Calculated properties

formula; space group; system; functional; remark; result
ScInSe2Te; -; two-dimensional structure; r2SCAN+D3(BJ); without LO-TO splitting; highest phonon wavenumber at q = 0 (without LO–TO splitting) 275 1/cm
Na3NbSe4; I-43m, cubic; -; HSE06@PBE; -; computed lowest direct bandgap 2.268 eV